r2SCAN+U predicts that BiCu2F6 (No. 2) has an average Bader volume per Bi atom of 16.1 Å3, an average Bader volume per Cu atom of 11.5 Å3 and an average Bader volume per F atom of 13.5 Å3. DFT (r2SCAN) predicts that Cu2Sb (P4/nmm) has a lightness (L*) of 76, an a* of -6, a b* of -7 and a C* of 9. DFT (r2SCAN) predicts that VRuPt2 (No. 123) has an average Bader volume per V atom of 9.1 Å3, an average Bader volume per Ru atom of 14.5 Å3 and an average Bader volume per Pt atom of 16.7 Å3. DFT (r2SCAN) predicts that Hf2IrPd (No. 225) has a number of 5d electrons per hafnium atom in filled states of 2.9, a mean energy of the filled hafnium 5d states measured from the Fermi level of -3.29 eV, a number of 5d electrons per iridium atom in filled states of 7.9, a mean energy of the filled iridium 5d states measured from the Fermi level of -3.66 eV, a number of 4d electrons per palladium atom in filled states of 9.2 and a mean energy of the filled palladium 4d states measured from the Fermi level of -4.12 eV. DFT (r2SCAN) gives Ba3Ni4Ge4 (No. 71) a lightness (L*) of 75, an a* of 0.00, a b* of 10 and a C* of 10. DFT (r2SCAN) gives Sr2Ag4Al3 (No. 69) a resistivity × MFP, worst axis of 16.4 ×10⁻¹⁶ Ω m². hybrid DFT (HSE06) gives MgTe6O13 (No. 148) a calculated band gap of 4.26 eV. DFT (r2SCAN) predicts that YbCr2Al20 (Fd-3m) has an interband contribution to ε_2 at 0.5 eV of 151, an interband contribution to ε_2 at 0.75 eV of 121, an interband contribution to ε_2 at 1 eV of 89, an interband contribution to ε_2 at 1.25 eV of 58, an interband contribution to ε_2 at 1.5 eV of 45 and an interband contribution to ε_2 at 2 eV of 33. r2SCAN shifted to the HSE06 gap gives LiSrP (No. 187) a static index of refraction (electronic only) of 2.69, an optical permittivity ε_opt of 7.23, a RI at 589 nm of 3.19, a birefringence in the long-wavelength limit of 0.237, a birefringence at 589 nm of 0.486 and an E_onset (direct absorption, α = 1/μm) of 1.77 eV. DFT (r2SCAN) gives Pd5Cu2In (I4/mmm) a principal component of the electric field gradient at the copper site of 1.96 ×10²¹ V/m², a quadrupole asymmetry parameter for copper of 0.17, a magnitude of the Cu quadrupole coupling constant of 10.4 MHz, a highest-frequency Cu NQR line of 5.25 MHz, a principal component of the electric field gradient at the indium site of -3.34 ×10²¹ V/m² and a quadrupole asymmetry parameter for indium of 0.00. DFT (r2SCAN) predicts that Ni7Zn3 (C2/m) has an ω_p of 4.39 eV, an rms Fermi velocity ⟨v_F²⟩^(1/2) of 3.77 ×10⁵ m/s, a figure of merit ρ_0λ of 11.9 ×10⁻¹⁶ Ω m², a minimum plasma energy ħω_p of 4.22 eV, a ħω_p (max) of 4.63 eV and a best-axis ρλ of 10.9 ×10⁻¹⁶ Ω m². r2SCAN+rVV10 shifted to the HSE06 gap gives C12H32N2O9 (No. 5) an index of refraction along c at a wavelength of 589 nm of 1.54, a refractive index along the a axis at 589 nm of 1.55 and a n_b(589 nm) of 1.58. r2SCAN+U predicts that Sr2MnV2O8(OH) (P21) has an energy separation between the spin-up and spin-down valence band maxima of 1.21 eV and a spin splitting between the conduction band edges of 1.40 eV. DFT (r2SCAN) predicts that ZrNi2Al3 (P6/mmm) has a density of states at the Fermi level of 0.39 per eV per atom. DFT (r2SCAN) gives MgZn (No. 65) an interband contribution to ε_2 at 0.5 eV of 67, an interband contribution to ε_2 at 0.75 eV of 93, an interband contribution to ε_2 at 1 eV of 73, an interband contribution to ε_2 at 1.25 eV of 55, an interband contribution to ε_2 at 1.5 eV of 33 and an interband contribution to ε_2 at 2 eV of 17. DFT (r2SCAN) predicts that diiron silicide (Fe2Si) (No. 189) has a nearest-neighbour Fe–Si distance of 2.26 angstrom. DFT (r2SCAN) predicts that Ti4C2As (No. 63) has a ħω_p (intraband, unscreened) of 2.70 eV, a lowest principal unscreened plasma frequency of 2.15 eV, an energy of the lowest plasmon mode of 20.71 eV, a total solar absorptance of an opaque surface of 48 %, a VLT (10 nm film) of 28 % and an energy width ΔE of the hyperbolic window of 0.00 eV. r2SCAN+rVV10 shifted to the HSE06 gap gives Tl2Se5 (No. 12) a refractive index (589 nm, nearly ⊥ bc plane) of 3.37, a RI at 589 nm (7° from the c axis) of 4.77 and a n_b(589 nm) of 4.75. DFT (r2SCAN) predicts that Ca3Ni4B4N3 (No. 139) has a ħω_p (intraband, unscreened) of 3.47 eV, a lowest principal unscreened plasma frequency of 1.51 eV, an energy of the lowest plasmon mode of 13.26 eV, a total solar absorptance of an opaque surface of 52 %, a VLT (10 nm film) of 34 % and an energy width ΔE of the hyperbolic window of 0.20 eV. r2SCAN + SOC predicts that BaSrMnWO6 (F-43m) has a magnetocrystalline anisotropy constant of -0.061 MJ/m³ and a magneto-crystalline anisotropy energy E_MCA of -0.051 meV per magnetic atom. DFT (r2SCAN) predicts that CaIrInGa (No. 12) has a magnitude of the In quadrupole coupling constant of 162 MHz, a highest-frequency In NQR line of 25.5 MHz, a principal component of the electric field gradient at the gallium site of 8.51 ×10²¹ V/m², a quadrupole asymmetry parameter for gallium of 0.07, a magnitude of the Ga quadrupole coupling constant of 35.2 MHz and a highest-frequency Ga NQR line of 17.6 MHz. DFT (r2SCAN) predicts that Ba3PdAg2 (No. 62) has a mean Bader charge on barium atoms of 1.11 e, a mean Bader charge on palladium atoms of -1.12 e and a mean Bader charge on silver atoms of -1.10 e. DFT (r2SCAN) predicts that Ca2Cu3AgGa4 (No. 115) has a Ca 3d PDOS at E_F (states/eV/Ca atom) of 0.45, a Cu 3d PDOS at E_F (states/eV/Cu atom) of 0.12, an Ag 4d PDOS at E_F (states/eV/Ag atom) of 0.089, a Ga 4s PDOS at E_F (states/eV/Ga atom) of 0.054 and a Ga 4p PDOS at E_F (states/eV/Ga atom) of 0.62. DFT (r2SCAN) gives TiPdP (No. 189) an ω_p of 2.36 eV, an rms Fermi velocity ⟨v_F²⟩^(1/2) of 2.63 ×10⁵ m/s, a figure of merit ρ_0λ of 24.1 ×10⁻¹⁶ Ω m², a minimum plasma energy ħω_p of 1.92 eV, a ħω_p (max) of 3.06 eV and a best-axis ρλ of 14.3 ×10⁻¹⁶ Ω m². DFT (r2SCAN) predicts that RbOH·H2O (No. 36) has a convex hull distance ΔE_hull of 0.0 meV atom⁻¹, an E_coh of 3.53 eV per atom and a theoretical density of 2.91 g/cm3. r2SCAN shifted to the HSE06 gap gives K2Sn(SO4)2 (No. 166) a static index of refraction (electronic only) of 1.75, an optical permittivity ε_opt of 3.07, a RI at 589 nm of 1.78, a birefringence in the long-wavelength limit of 0.016, a birefringence at 589 nm of 0.023 and an Abbe value of 40. r2SCAN+U gives Ba3MnSb2O9 (C2/c) an electron band mass of 0.41 m₀. r2SCAN+rVV10 predicts that Ba3Ge2N2 (No. 11) has an interband contribution to ε_2 at 3 eV of 7.1 and an interband contribution to ε_2 at 5 eV of 5.7. DFT (r2SCAN) gives Ba6IrCu (R-3) a density of states at the Fermi level of 0.82 per eV per atom. DFT (r2SCAN) gives Ba2PdAu3Ge4 (No. 115) a resistivity × MFP, worst axis of 41.1 ×10⁻¹⁶ Ω m². DFT (r2SCAN) gives LaIrGa6 (No. 123) a density of states at the Fermi level of 0.34 per eV per atom. DFT (r2SCAN) gives La2Pt4Ga5 (No. 69) a ħω_p (intraband, unscreened) of 3.85 eV, a lowest principal unscreened plasma frequency of 2.77 eV, an energy of the lowest plasmon mode of 14.29 eV, a total solar absorptance of an opaque surface of 43 %, a VLT (10 nm film) of 28 % and an energy width ΔE of the hyperbolic window of 0.00 eV.